First-principles data

compound & symmetry & theory & formation energy [eV/atom] & experimental value \\
\hline
orthorhombic Hf$_3$CeN$_5$ & Cmcm, orthorhombic & DFT (PBE) & -1.65 & - \\
trigonal Zn$_2$SrN$_2$ & P-3m1, trigonal & r2SCAN+rVV10 & -0.49 & - \\
triclinic Os$_3$CoLaB$_4$ & P-1, triclinic & DFT (r2SCAN) & -0.42 & - \\
Li4CaEuPb2 & P4/mmm & r2SCAN+rVV10 & -0.51 & - \\
cubic In$_3$Au$_4$Gd & Im-3m, cubic & DFT (PBE) & -0.36 & - \\
hexagonal PdIr$_2$B$_3$ & P6$_3$/mmc, hexagonal & DFT (r2SCAN) & -0.10 & - \\
tetragonal CrSCl & I4$_1$md, tetragonal & DFT (PBE) & -0.90 & - \\
rhombohedral MgCsH$_3$ & R-3m, rhombohedral & DFT (r2SCAN) & -0.34 & - \\
Tl2MnO3 & C2/c & r2SCAN+U & -1.26 & - \\
orthorhombic Cr$_2$BiYO$_8$ & F222, orthorhombic & r2SCAN+U & -2.21 & - \\
Cs5VP2Cl2 & P42/m & DFT (r2SCAN) & -1.17 & - \\
trigonal Sn$_2$PbCa$_6$ & P-3m1, trigonal & DFT (r2SCAN) & -0.74 & - \\
CeLuO3 & Pnma & r2SCAN+U & -3.86 & - \\
Cs2ScAlS4 & C2/c & hybrid DFT (HSE06) & -1.63 & - \\
monoclinic CeLa$_2$O$_5$ & P2$_1$/m, monoclinic & DFT (r2SCAN) & -3.69 & - \\
monoclinic Au$_2$Hg$_3$S$_4$ & C2/c, monoclinic & r2SCAN+rVV10 & -0.14 & - \\
GdIr2GeSi & I4mm & DFT (r2SCAN) & -1.00 & - \\
orthorhombic CsSb$_2$O$_3$Br & Fmm2, orthorhombic & r2SCAN+rVV10 & -1.60 & - \\
monoclinic Mg$_7$Cu$_2$O$_{10}$ & C2/m, monoclinic & r2SCAN+rVV10 & -2.37 & - \\
LuMgAu & P-62m & DFT (r2SCAN) & -0.70 & - \\
tetragonal Be$_4$MgB$_3$ & P4/mmm, tetragonal & DFT (r2SCAN) & 0.00 & - \\
monoclinic H$_2$Cl$_2$O$_5$ & Cm, monoclinic & r2SCAN+D4 & -0.24 & - \\
monoclinic NbSeI$_3$ & C2/c, monoclinic & r2SCAN+rVV10 & -0.63 & - \\
BaCO3 & P21/m & DFT (PBE) & -2.25 & BaCO3 (witherite, Pnma): formation enthalpy -1219 kJ/mol, or -2.527 eV/atom (298 K) \\
W10C9 & R-3m & DFT (r2SCAN) & -0.12 & - \\
rhombohedral MnNaRb$_3$Cl$_6$ & R-3m, rhombohedral & r2SCAN+U+rVV10 & -2.01 & - \\
triclinic MgSiF$_6$·2H$_2$O & P-1, triclinic & r2SCAN+rVV10 & -2.55 & - \\
monoclinic NaPS$_3$ & P2$_1$, monoclinic & DFT (r2SCAN) & -0.69 & - \\
CrSeBr & I41md & DFT (PBE) & -0.65 & - \\
tetragonal CuBa$_2$O$_2$Cl$_2$ & I4/mmm, tetragonal & DFT (r2SCAN) & -2.35 & - \\
tetragonal MoAlBa$_2$O$_6$ & I4/mmm, tetragonal & r2SCAN+U & -2.90 & - \\
orthorhombic MoUC$_2$ & Pnma, orthorhombic & DFT (PBE) & -0.32 & - \\